[DFT-PBEsol] Sc₂ZrAg₃ in P4/mmm: N(E) within ~0.2 eV of EF = 1.036 states/eV per atom, G_VRH = 26.56 GPa, E_VRH = 73.26 GPa, stiffness matrix element C11 = 113.8 GPa, stiffness matrix element C12 = 95.77 GPa, stiffness matrix element C13 = 91.85 GPa
[DFT-PBEsol] CdB in R3̄m: N(E) within ~0.2 eV of EF = 0.280 states/eV per atom, mean Fermi velocity ⟨vF⟩ = 9.179 10⁵ m/s
[HISS] MnIr₂Al in Fm3̄m, fixed MnCo₂Al cell: N(E) within ~0.2 eV of EF = 0.239 states/eV per atom, spin polarization around the Fermi energy = 35.38 %, maximum local spin moment = 4.220 μB
[HISS+SOC] YAgZn₂ in Fm3̄m: N(E) within ~0.2 eV of EF = 0.315 states/eV per atom, mean Fermi velocity ⟨vF⟩ = 7.443 10⁵ m/s